According to DFT-r2SCAN, La3CoInS7 (P63) has a net moment of 0.00 μB per atom.
According to r2SCAN+rVV10, Ca4C3S (R3m) has a net moment of 0.00 μB per atom.
At the r2SCAN+U+rVV10 level, LiPbCu2Cl6 (C2) shows a net moment of 0.00 μB per atom.
At the r2SCAN+rVV10 level, CeAuI6 (P-1) shows a net moment of 0.00 μB per atom.